DFT results

Within ωB97X-D3(BJ), gaseous Ti(NMe2)3(OSiH3)⁺ (doublet, cation of: tris(dimethylamido)(siloxo)titanium) is found to have a maximum bond angle θ(N-Ti-O) of 116 °.
the aqueous [Cr(C2H4NO2)2(H2O)2]⁺ ion (octahedral, quartet, ligand bound by 2 amine N and 2 carboxyl O; ligand, in any protonation state: glycinate) was studied in B3LYP-D4/C-PCM with no outer waters, where its bond length r(Cr–O) to the ligand's carboxyl group equals 1.935 Å, its distance from the Cr center to the coordinated amine nitrogen equals 2.078 Å and its Cr–OH2 bond length equals 2.049 Å.
a vacant O site near the interface of orthorhombic-phase HfO2(100) on amorphous Al2O3 (interface 2, depth 3.9 Å into a-Al2O3, 3 aluminum neighbors) was studied in DFT (r2SCAN) (remark: one site in one model; a metastable level in HSE06; a nearby site is lower; a lower state of another sort isn't counted; includes a wider rearrangement of the stack; not converged with the cell's size; a lower structure may be missing; the same calculation in HSE06 missed its lab check), where its position of the +2/+1 level above the valence-band top of orthorhombic HfO2 equals 3.85 eV.
An O atom (bonded to 2 In and 1 Ga at 1.85 to 2.16 Å) in amorphous In-Ga-O with In:Ga = 1:2 (quenched, defect-free, sample ID 6) was studied in LAK on r2SCAN geometries (remark: such values missed their lab check; a learned potential made the glass), where its electric quadrupole coupling constant C_Q of the O-17 nucleus equals 4.73 MHz.
an isolated Mg adatom on Pt(100) was studied in r2SCAN+rVV10, where its nearest-neighbor Pt distance at the lowest-energy site equals 2.61 Å, its Δz from the clean surface's topmost atom, at the most stable binding site equals 1.72 Å, its Bader charge at the most stable site equals 1.52 e and its abs(μ_spin) on the adatom (Hirshfeld, lowest site) equals 0.00 Bohr magnetons.
Within DFT (r2SCAN), cleavage on the (010) plane of Si2N2O [Cmc21] (sinoite structure, axes c < b < a) (remark: this method missed its lab check; leaves out plastic flow and lattice trapping) is found to have a lowest mode-I Griffith critical stress intensity KG among all crack-front directions of 1.01 MPa m^0.5 and a Griffith K_Ic for the toughest crack-front direction of 1.12 MPa m^0.5.
Within hybrid DFT (HSE06), Pt on Sn's site in rutile SnO2 [P42/mnm] (charge +1, spin 1/2, about D2h symmetry, nucleus: Sn with 6 O at 2.06 to 2.07 Å, 4.77 Å from the atom with the most spin, mean of 4 alike) is found to have a net spin within the atom's Voronoi cell of 0.000 electrons.
A surface F atom (bonded to Si of the adsorbate; 0.1 Å below the adsorbate-free surface's top heavy atom) beside reacted trisilylamine (split into FH8NSi3 (with F from the slab, with no bond to the surface) and H (on Si)) on Si(100)-(2×1) with two F atoms per dimer, one at each end (coverage 0.85 × 10¹⁴ cm⁻²) was studied in r2SCAN+rVV10 (remark: other products may be lower), where its d(F–Si_ads) equals 1.62 Å.